Q: What does r²SCAN give for an O atom (bonded to 1 In, 1 Ga and 1 Zn; 2.80 Å from the defect) at an O vacancy holding one H (charge -1; as H on metal; the missing O was bonded to 1 In, 1 Ga and 1 Zn; nearest metals Ga at 1.4 Å, In at 1.7 Å, Zn at 2.2 Å, Zn at 3.3 Å and In at 3.5 Å) in amorphous InGaZnO4 (remark: not checked against measurements; a learned potential made the glass; metals trap two of the electrons, and in HSE06 such forms are almost never as stable as charge +1; without the cell's charged background, about 0.2 eV higher per unit of positive charge; with the core hole its sign may differ)?
A: The O 1s binding energy shift in the initial-state approximation, relative to the O mean in the pristine film is -0.12 eV and the O 1s binding energy shift in the initial-state approximation, relative to the same atom without the defect is 0.30 eV.

Q: What does RPBE give for the asymmetric 61.9° grain boundary (1 -5 5)/(-7 -1 1) (Σ17) in fcc Rh (remark: not checked against measurements)?
A: The grain boundary energy (γgb) is 0.96 J m-2.

Task: estimate the scalar-relativistic CCSD(T) result for an isolated pair of neutral H and Cd atoms (lowest electronic state found, head-on collision, by centre-of-mass energy) (remark: not checked against measurements).
Answer: turning-point distance for a collision energy of 1 eV 1.301 angstrom, turning-point distance for a collision energy of 3 eV 1.169 angstrom, turning-point distance for a collision energy of 10 eV 0.958 angstrom, turning-point distance for a collision energy of 30 eV 0.737 angstrom, turning-point distance for a collision energy of 100 eV 0.517 angstrom and turning-point distance for a collision energy of 300 eV 0.3502 angstrom

Q: What does r²SCAN give for polar orthorhombic (Pca21) ZrO2 with Yb on 18.8% of the cation sites and compensating vacancies on 4.69% of the O sites (stress-free, one quasi-random Zr26Yb6O61 cell, single domain, axis 1 the long one and 3 along the polarization as counted from fluorite) (remark: not checked against measurements; the polar phase is strongly distorted)?
A: The C44 is 62 GPa, the C55 is 59 GPa and the C66 is 68 GPa.

Q: What does r²SCAN+rVV10 give for a single Cu adatom on Ru-substituted Ta(110) (Ru in 1/4 of the top layer) (remark: this method missed its lab check on metal adatoms; the added element's arrangement is assumed)?
A: The energy change on adsorbing an isolated atom on the surface (negative if bound) is -3.945 eV.

Task: estimate the r²SCAN+rVV10 result for CF4 adsorbed on Si0.5Ge0.5(100) terminated by OH at every dimer Si and H at every dimer Ge, on alternating sides of the row (molecularly adsorbed at 0.82 per nm²) (remark: one random arrangement of the alloy).
Answer: minimum nonbonded F(ads)···H(surf) distance 2.21 angstrom and largest-magnitude change in C-F bond length on adsorption (signed) 0.016 angstrom

Task: estimate the r²SCAN-D4//ωB97X-D3(BJ) result for the gas-phase ion-pair formation e⁻ + i-C3F7OCH3 → (CF3)2CFOCH2⁺ + H⁻ + e⁻ (parent molecule: heptafluoroisopropyl methyl ether) (remark: not checked against measurements).
Answer: 0 K thermochemical limit for the reaction 11.43 eV

Task: estimate the r²SCAN+rVV10 result for isolated Ti atom on substrate-free 1T-PtSe2 single layer with a cross-layer Se vacancy pair on nearest-neighbour top and bottom sites (TS for passing through the sheet).
Answer: distance of the atom from the monolayer mid-plane 1.11 angstrom, Bader effective charge of Ti, positive for electron loss 1.55 e, Hirshfeld atomic spin moment, Ti 0.00 μ_B, N↑ − N↓ 0 μ_B, nearest-neighbour Ti–Pt distance 2.32 angstrom and nearest-neighbour Ti–Se distance 2.96 angstrom

Q: What does PBE0-D3(BJ) give for the gas-phase reaction S(OiPr)2 → SH(OiPr) + Me2CO (remark: not checked against measurements)?
A: The enthalpy of activation, ΔH‡, at T = 298 K for one step is 201.2 kJ mol⁻¹ and the entropy change from reactants to transition state at 298 K and 1 bar, one step is 4 J/(mol K).

Q: What does r²SCAN ΔSCF on r²SCAN+rVV10 geometries give for a surface Si atom (bonded to 2 H and 2 Si; 0.1 Å above the adsorbate-free surface's top heavy atom) beside reacted SF6 (split into F4S (with no bond to the surface) and 2 × F (on Si)) on hydrogen-passivated Si(100)-2×1 surface with a single H on every dimer atom (0.85 nm⁻² coverage) (remark: its lab check passed, but had no case like this; other products may be lower)?
A: The Si 2p3/2 XPS peak position on a binding-energy scale zeroed at the adsorbate-free surface's vacuum level and calibrated with one measured line is 104.20 eV, the XPS chemical shift of Si 2p3/2 from the substrate component is 0.35 eV, the initial-state contribution to the Si 2p3/2 core-level shift relative to the substrate peak is -0.20 eV and the ΔBE_final(Si 2p3/2) vs. substrate peak is 0.55 eV.

Task: estimate the HISS result for a peroxide center from intrinsic hole trapping in amorphous Ga2O3 (q = +2) (average of sites at the valence band top, EF set to the conduction band minimum, perfect film as the energy zero) (remark: a learned potential made the glass; not checked against measurements, and a related check on crystals missed).
Answer: E_form, charge state +2 5.78 eV

Q: What does CCSD(T)//ωB97X-D3(BJ) give for the gas-phase dissociation B(SiMe3)Cl2 → B(SiMe3)Cl + Cl (remark: not checked against measurements)?
A: The ΔE_diss(0 K) is 5.07 eV.

Task: estimate the RPBE//r²SCAN+rVV10 result for the reaction Al(acac)3* → Al vacancy + Al(acac)3(g) at a top Al atom (originally bonded to 2 O and 2 F) on amorphous Al2O3 with 7.2 F/nm² (1.11 nm² surface cell) (remark: not checked against measurements; a state may be metastable; crowded by its periodic images; one patch of a glass that a learned potential made; the surface is metastable, as it has a lower form).
Answer: desorption energy of the volatile etch product -0.69 eV

Q: What does r²SCAN give for an O atom (bonded to 3 In and 1 Ga; 2.97 Å from the defect) at interstitial H (charge -1; as H on metal; nearest metals Ga at 1.6 Å, Ga at 2.0 Å, Ga at 2.8 Å, In at 3.2 Å and In at 3.2 Å) in amorphous oxide of In and Ga in the atomic ratio 1:1 (remark: not checked against measurements; a learned potential made the glass; usually not the lowest form at this charge; without the cell's charged background, about 0.2 eV higher per unit of positive charge; with the core hole its sign may differ)?
A: The O 1s binding energy shift in the initial-state approximation, relative to the O mean in the pristine film is -0.36 eV and the O 1s binding energy shift in the initial-state approximation, relative to the same atom without the defect is -0.04 eV.

Task: estimate the rev-vdW-DF2 result for CF3_ads on copper (111) (remark: this method missed its lab check).
Answer: formation energy taking HF(g), CH4(g) and H2(g) as reference states 2.78 eV

Q: What does ωB97M-V/SMD//B3LYP-D4 with no outer waters give for the neutral complex [Ta(NO3)(OH)4(H2O)] in water (distorted octahedral, singlet, ligand bound by 1 O; ligand, in any protonation state: nitrate)?
A: The Wiberg bond order of the Ta–O bond to the ligand is 0.31, the lowest Ta–hydroxide bond order (Wiberg) is 0.94, the max Wiberg BO for Ta–hydroxo bonds is 0.97 and the Wiberg bond index between tantalum and the aqua ligand is 0.32.